Computed values

[r2SCAN] CoNi3Si8 [Pm-3m], -0.5% biaxial strain in the (001) plane: E_strain = 0.388 meV/atom, mean in-plane normal stress in the tension-positive convention = -0.974 GPa
[PBE+D3(BJ)] Sn₂GeSi [P-4m2, #115], +0.5% biaxial strain parallel to (001): E_strain = 0.347 meV/atom, mean in-plane normal stress in the tension-positive convention = 0.410 GPa